formula  symmetry  method  result
Nb2V2CN3  P2/m, monoclinic  PBEsol  min. optical phonon freq. at Γ (imag. as negative) 194.8 cm-1; λe-ph 0.396; electronic mean free path ℓ at room temperature 5.029 nm
PtNiCu2  P4/mmm  LDA  near-Fermi-level density of states (DOS, window half-width ≈ 0.4 eV) 1.320 states/eV per atom
Cd2Zn2SeTe3  R3m, rhombohedral  Stillinger-Weber (force field)  G_VRH 22.19 GPa; isotropic Young's modulus in the Voigt–Reuss–Hill (VRH) scheme 57.94 GPa; elastic modulus C11 83.55 GPa; elastic modulus C12 35.43 GPa; elastic modulus C13 31.93 GPa; elastic modulus C33 81.71 GPa
RaCd2Sb2  P-3m1, trigonal  LDA  calculated band gap Eg 0.00 eV